1. MgIn₂SnAs₄ (space group I-4): the study of doping limits (r2SCAN+rVV10, against HSE06's band edges) p-type doping limit above the valence-band top 0.57 eV, n-type doping limit below the conduction-band bottom -0.29 eV
2. Ba6Ga2O9 (space group I4/m): the study of doping limits (r2SCAN, against HSE06's band edges) p-type doping limit above the valence-band top 0.59 eV, n-type doping limit below the conduction-band bottom 1.05 eV
3. K₂As₃ (space group Fddd): the study of doping limits (r2SCAN, against HSE06's band edges) p-type doping limit above the valence-band top -0.38 eV, n-type doping limit below the conduction-band bottom -0.29 eV
4. KYTe₂ (space group R-3m): the study of doping limits (r2SCAN, against HSE06's band edges) p-type doping limit above the valence-band top -0.34 eV, n-type doping limit below the conduction-band bottom -0.77 eV
5. Ca2CuAlO3S (space group P4/nmm): the study of doping limits (r2SCAN, against HSE06's band edges) p-type doping limit above the valence-band top -0.35 eV, n-type doping limit below the conduction-band bottom 2.37 eV
6. LiCu₃HfS₄ (space group P-43m): the study of doping limits (r2SCAN, against HSE06's band edges) p-type doping limit above the valence-band top 0.41 eV, n-type doping limit below the conduction-band bottom 1.59 eV
7. SrBiSbO₆ (space group P312): the study of doping limits (r2SCAN, against HSE06's band edges) p-type doping limit above the valence-band top 1.70 eV, n-type doping limit below the conduction-band bottom -0.82 eV
8. zinc-blende aluminium antimonide: the study of doping limits (r2SCAN+rVV10, against HSE06's band edges) p-type doping limit above the valence-band top -0.56 eV, n-type doping limit below the conduction-band bottom 0.00 eV, lower doping limit -0.56 eV
9. LiGaSe2 (space group Pna21): the study of doping limits (r2SCAN, against HSE06's band edges) p-type doping limit above the valence-band top 0.39 eV, n-type doping limit below the conduction-band bottom 0.53 eV
10. gallium(III) antimonide-I: the study of doping limits (r2SCAN+rVV10, against HSE06's band edges) p-type doping limit above the valence-band top -0.85 eV, n-type doping limit below the conduction-band bottom -0.12 eV
11. SiC (space group R-3m): the study of doping limits (r2SCAN, against HSE06's band edges) p-type doping limit above the valence-band top -1.39 eV, n-type doping limit below the conduction-band bottom -0.82 eV
12. CaSnSe2 (space group I41/amd): the study of doping limits (r2SCAN+rVV10, against HSE06's band edges) p-type doping limit above the valence-band top -1.12 eV, n-type doping limit below the conduction-band bottom 0.46 eV
13. ZnGaON (space group R3m): the study of doping limits (r2SCAN+rVV10, against HSE06's band edges) p-type doping limit above the valence-band top 1.78 eV, n-type doping limit below the conduction-band bottom -0.52 eV, lower doping limit -0.52 eV
14. Cu2S3 (space group C2): the study of doping limits (r2SCAN+rVV10, against HSE06's band edges) p-type doping limit above the valence-band top -0.98 eV, n-type doping limit below the conduction-band bottom 0.47 eV
15. K₃AuO₂ (space group P4₁2₁2): the study of doping limits (r2SCAN, against HSE06's band edges) p-type doping limit above the valence-band top 0.72 eV, n-type doping limit below the conduction-band bottom 1.19 eV
16. InI (indium monoiodide) (space group Cmcm): the study of doping limits (r2SCAN+rVV10, against HSE06's band edges) p-type doping limit above the valence-band top 0.08 eV, n-type doping limit below the conduction-band bottom 0.57 eV
17. Li₂MgGa₄Te₈ (space group P1): the study of doping limits (r2SCAN, against HSE06's band edges) p-type doping limit above the valence-band top 0.63 eV, n-type doping limit below the conduction-band bottom 1.13 eV, lower doping limit 0.63 eV
18. InAl3N4 (space group I-42m): the study of doping limits (r2SCAN, against HSE06's band edges) p-type doping limit above the valence-band top 0.32 eV, n-type doping limit below the conduction-band bottom -0.73 eV, higher doping limit 0.32 eV
19. GaAlTe3 (space group Cc): the study of doping limits (r2SCAN+rVV10, against HSE06's band edges) p-type doping limit above the valence-band top -0.15 eV, n-type doping limit below the conduction-band bottom 0.02 eV, lower doping limit -0.15 eV
20. Be₄MoN₄ (space group P6₃mc): the study of doping limits (r2SCAN, against HSE06's band edges) p-type doping limit above the valence-band top 0.06 eV, n-type doping limit below the conduction-band bottom 0.52 eV
21. orthorhombic silicon(IV) selenide: the study of doping limits (r2SCAN+rVV10, against HSE06's band edges) p-type doping limit above the valence-band top -1.01 eV
22. BaO (space group P63/mmc): the study of doping limits (r2SCAN, against HSE06's band edges) p-type doping limit above the valence-band top -0.04 eV, n-type doping limit below the conduction-band bottom -0.41 eV
23. Ba₂BiInS₅ (space group Cmc2₁): the study of doping limits (r2SCAN+rVV10, against HSE06's band edges) p-type doping limit above the valence-band top -0.02 eV, n-type doping limit below the conduction-band bottom 0.23 eV
24. SnGeSeS (space group Pmc2₁): the study of doping limits (r2SCAN+rVV10, against HSE06's band edges) p-type doping limit above the valence-band top -0.18 eV, n-type doping limit below the conduction-band bottom 0.42 eV